Calculated properties

VASP (PBE) with frozen cores run on W-4Re (ε_glide = −1%) finished: unstable stacking fault energy = 2.12 J m-2, shear modulus ½(C_11 − C_12) = 158 GPa, τP = 1.10 GPa
PBE in a virtual crystal run on strained W (glide −1%, normal +1%) finished: unstable stacking fault energy = 2.08 J m-2, shear modulus ½(C_11 − C_12) = 166 GPa, τP = 1.34 GPa